Calculated properties

compound  case  functional  remark  interatomic distance between bonded Ni and H atoms [angstrom]  minimum Ni–Si bond length [angstrom]  longest Ni–Si bond length [angstrom]  Ni–B bond length to the adsorbate [angstrom]
clean NiSi(010) surface (indexed in Pnma with b as the shortest axis)  surface Ni atom (bonded to H and 4 Si, and to B of the adsorbate; 0.2 Å above the adsorbate-free surface's top heavy atom) beside reacted B2H6 (split into B2H5 (on Ni and Si) and H (on Si)), adsorbate coverage of 0.89 per nm²  r²SCAN+rVV10  the thin slab distorts; the surface is metastable, as it has a lower form; other products may be lower  1.71  2.23  2.34  2.21